Simulation summary

Calculations on YAgSe2 (P-3m1) with HISS yield a calculated smallest direct gap of 2.870 eV and a directionally averaged hole effective mass (harmonic mean) of 0.342 m_e.
Calculations on a sheet of WMoS4 (Cmm2) (2 layers) with HSEsol yield a calculated smallest direct gap of 2.181 eV. When bulk Mo0.5W0.5S2 (alloy, P63/mmc) is measured, the smallest direct gap is 1.86 eV (300 K, A exciton transition energy, exciton binding not added).
With r2SCAN, we obtain for RbK2I3(11-20) (P-3m1) (12.6 Å film) a calculated smallest direct gap of 4.106 eV.
With HISS, we obtain for AgHS (Aem2) a calculated smallest direct gap of 3.854 eV and a directionally averaged hole effective mass (harmonic mean) of 0.479 m_e.
Calculations on KLi2Sb(100) (Pmmn) (14.2 Å film) with HSE06 yield a calculated smallest direct gap of 1.728 eV.
Calculations on K2LiInAs2(110) (Cmce) (9.9 Å film) with r2SCAN yield a calculated smallest direct gap of 1.115 eV.
With HSE06, we obtain for YScN2(10-10) (R-3m) (3.8 Å film) a calculated smallest direct gap of 2.797 eV.
With HSE06, we obtain for chalcopyrite CdSiSb2(110) (6.7 Å film) a calculated smallest direct gap of 0.524 eV.